Formula  Symmetry  System  Theory  Remark  Result
2×2-reconstructed InN(0001) with N adatoms and H termination outside the reaction site  -  reaction C2H5* + H* → C2H6(g) (recombinative desorption) at an adatom and the nearest rest atom (N-C2H5 and In-H), 1.30 nm² cell  r²SCAN+rVV10  -  TS distance between the C and H atoms that become bonded 1.85 Å; TS bond length of the N–C bond that is cleaved 2.43 Å; TS bond length of the In–H bond that is cleaved 1.90 Å; lower limit of the transition-state imaginary frequency 874 cm^-1
W$_{2}$C  P$\bar{3}$1m, trigonal  Ir at the C position, the lowest of the inequivalent sites, rich limits set by the pure elements or spontaneous vacancies, ignoring other compounds  DFT-r2SCAN  not checked against measurements  defect formation energy of dissolved Ir, W-rich chemical potentials, bulk Ir reference 4.33 eV; defect formation energy of dissolved Ir, C-rich chemical potentials, bulk Ir reference 4.42 eV
Al$_{3}$Ni$_{2}$  P$\bar{3}$m1, trigonal  -  DFT-r2SCAN  not checked against measurements  bulk ballistic conductance per unit area along [2$\bar{1}$$\bar{1}$0] at room temperature 0.569 ×10¹⁵ S/m²
the gas-phase dissociation VEt3(OH) → VEt3 + OH  -  -  PBE0-D3(BJ)//ωB97X-D3(BJ)  not checked against measurements  bond cleavage energy at 0 K 4.24 eV